DFT results

CsMgBr3 (P6_3/mmc) / r²SCAN+rVV10 / cell volume per atom: 32 Å3/atom
HfCoGa5 (P4/mmm) / BEEF-vdW / cell volume per atom: 16 Å3/atom
Cs2Li3InO4 (Ibam) / r2SCAN / cell volume per atom: 16 Å3/atom
EuPb2As2 (P-3m1) / r²SCAN+rVV10 / cell volume per atom: 30 Å3/atom